First-principles data

r2SCAN+SOC gives n-type carriers in PbTi₂O₅ in Pmmn a 600 K Seebeck coefficient when doped to 1e+18 carriers per cubic centimeter of -699 μV K⁻¹, a 600 K Seebeck coefficient when doped to 1e+19 carriers per cubic centimeter of -501 μV K⁻¹, a 600 K Seebeck coefficient when doped to 1e+20 carriers per cubic centimeter of -303 μV K⁻¹ and a 600 K Seebeck coefficient when doped to 1e+21 carriers per cubic centimeter of -108 μV K⁻¹.

r2SCAN+SOC gives electrons in YRh3C in Pm-3m (remark: The undoped crystal's own electrons and holes change the coefficient by 10 μV/K or more up to 10²¹ per cm³ at 300 K, up to 10²¹ at 600 K and up to 10²¹ at 900 K, and the second set's often at heavier doping and lower temperature too. Those values hang on the overlap, and on giving electrons and holes the same relaxation time. r2SCAN can close a real gap. HSE06 gives these bands no gap) a 600 K Seebeck coefficient when doped to 1e+18 carriers per cubic centimeter of -12 μV K⁻¹, a 600 K Seebeck coefficient when doped to 1e+19 carriers per cubic centimeter of -12 μV K⁻¹, a 600 K Seebeck coefficient when doped to 1e+20 carriers per cubic centimeter of -14 μV K⁻¹ and a 600 K Seebeck coefficient when doped to 1e+21 carriers per cubic centimeter of -23 μV K⁻¹.

HSE06+SOC gives holes in BaAuSe3 in P21/m a 600 K Seebeck coefficient when doped to 1e+18 carriers per cubic centimeter of -1 μV K⁻¹, a 600 K Seebeck coefficient when doped to 1e+19 carriers per cubic centimeter of -1 μV K⁻¹, a 600 K Seebeck coefficient when doped to 1e+20 carriers per cubic centimeter of -1 μV K⁻¹ and a 600 K Seebeck coefficient when doped to 1e+21 carriers per cubic centimeter of -7 μV K⁻¹.

r2SCAN+SOC gives n-type carriers in Na(CH₄ON₂)Cl·H₂O in C2 a 600 K Seebeck coefficient when doped to 1e+18 carriers per cubic centimeter of -513 μV K⁻¹, a 600 K Seebeck coefficient when doped to 1e+19 carriers per cubic centimeter of -317 μV K⁻¹ and a 600 K Seebeck coefficient when doped to 1e+20 carriers per cubic centimeter of -139 μV K⁻¹.

r2SCAN+SOC gives n-type carriers in BaGe₂F₆ in C2/c a 600 K Seebeck coefficient when doped to 1e+18 carriers per cubic centimeter of -767 μV K⁻¹, a 600 K Seebeck coefficient when doped to 1e+19 carriers per cubic centimeter of -569 μV K⁻¹, a 600 K Seebeck coefficient when doped to 1e+20 carriers per cubic centimeter of -370 μV K⁻¹ and a 600 K Seebeck coefficient when doped to 1e+21 carriers per cubic centimeter of -171 μV K⁻¹.

r2SCAN+SOC predicts that holes in S4I2O15 in P1 (remark: The holes are so heavy that they may hop rather than move in bands, which the calculation assumes) has a 600 K Seebeck coefficient when doped to 1e+18 carriers per cubic centimeter of 713 μV K⁻¹, a 600 K Seebeck coefficient when doped to 1e+19 carriers per cubic centimeter of 515 μV K⁻¹, a 600 K Seebeck coefficient when doped to 1e+20 carriers per cubic centimeter of 317 μV K⁻¹ and a 600 K Seebeck coefficient when doped to 1e+21 carriers per cubic centimeter of 118 μV K⁻¹.

HSE06 gives n-type carriers in Dy₂O₂Te in I4/mmm a 600 K Seebeck coefficient when doped to 1e+18 carriers per cubic centimeter of -675 μV K⁻¹, a 600 K Seebeck coefficient when doped to 1e+19 carriers per cubic centimeter of -477 μV K⁻¹, a 600 K Seebeck coefficient when doped to 1e+20 carriers per cubic centimeter of -278 μV K⁻¹ and a 600 K Seebeck coefficient when doped to 1e+21 carriers per cubic centimeter of -85 μV K⁻¹.

r2SCAN+SOC predicts that electrons in Sr2SeS in R-3m has a 600 K Seebeck coefficient when doped to 1e+18 carriers per cubic centimeter of -584 μV K⁻¹, a 600 K Seebeck coefficient when doped to 1e+19 carriers per cubic centimeter of -387 μV K⁻¹, a 600 K Seebeck coefficient when doped to 1e+20 carriers per cubic centimeter of -198 μV K⁻¹ and a 600 K Seebeck coefficient when doped to 1e+21 carriers per cubic centimeter of -61 μV K⁻¹.

HSE06+SOC gives n-type carriers in TiSnO₄ in I4₁md a 600 K Seebeck coefficient when doped to 1e+18 carriers per cubic centimeter of -598 μV K⁻¹, a 600 K Seebeck coefficient when doped to 1e+19 carriers per cubic centimeter of -401 μV K⁻¹, a 600 K Seebeck coefficient when doped to 1e+20 carriers per cubic centimeter of -212 μV K⁻¹ and a 600 K Seebeck coefficient when doped to 1e+21 carriers per cubic centimeter of -72 μV K⁻¹.

HSE06+SOC gives electrons in WAlB in Cmcm a 600 K Seebeck coefficient when doped to 1e+18 carriers per cubic centimeter of -24 μV K⁻¹, a 600 K Seebeck coefficient when doped to 1e+19 carriers per cubic centimeter of -24 μV K⁻¹, a 600 K Seebeck coefficient when doped to 1e+20 carriers per cubic centimeter of -25 μV K⁻¹ and a 600 K Seebeck coefficient when doped to 1e+21 carriers per cubic centimeter of -25 μV K⁻¹.

HSE06+SOC predicts that p-type conduction in CaSiF₆ in Fm-3m (remark: The holes are so heavy that they may hop rather than move in bands, which the calculation assumes) has a 600 K Seebeck coefficient when doped to 1e+18 carriers per cubic centimeter of 890 μV K⁻¹, a 600 K Seebeck coefficient when doped to 1e+19 carriers per cubic centimeter of 692 μV K⁻¹, a 600 K Seebeck coefficient when doped to 1e+20 carriers per cubic centimeter of 493 μV K⁻¹ and a 600 K Seebeck coefficient when doped to 1e+21 carriers per cubic centimeter of 294 μV K⁻¹.

r2SCAN+SOC gives electrons in AgCuS in Cmcm (remark: The undoped crystal's own electrons and holes change the coefficient by 10 μV/K or more up to 10¹⁹ per cm³ at 600 K and up to 10¹⁹ at 900 K, and the second set's often at heavier doping and lower temperature too. Those values hang on the gap, and on giving electrons and holes the same relaxation time. r2SCAN usually makes a gap too narrow. HSE06 gives these bands a gap of 1.04 eV) a 600 K Seebeck coefficient when doped to 1e+18 carriers per cubic centimeter of -216 μV K⁻¹, a 600 K Seebeck coefficient when doped to 1e+19 carriers per cubic centimeter of -439 μV K⁻¹, a 600 K Seebeck coefficient when doped to 1e+20 carriers per cubic centimeter of -273 μV K⁻¹ and a 600 K Seebeck coefficient when doped to 1e+21 carriers per cubic centimeter of -102 μV K⁻¹.